Simulation summary

saddle point for the gas-phase Pt(CH$_2$CHCH$_2$)$_2$ + GeH$_4$ → PtH(CH$_2$CHCH$_2$) + GeH$_3$CH$_2$CHCH$_2$ ligand-exchange reaction, step 1 of 2 along the singlet reaction coordinate | ωB97X-D3(BJ) | Pt-C internuclear distance for the bond broken in going from reactants to products 2.13 Å | Pt-C Mayer bond order (bond broken by the reaction) 1.77 | Ge-H internuclear distance for the bond broken in going from reactants to products 1.60 Å | Ge-H Mayer bond order (bond broken by the reaction) 0.76 | separation of the platinum and hydrogen atoms between which the reaction forms a bond 1.85 Å | Mayer bond order (MBO) of the Pt–H bond created during the reaction 0.21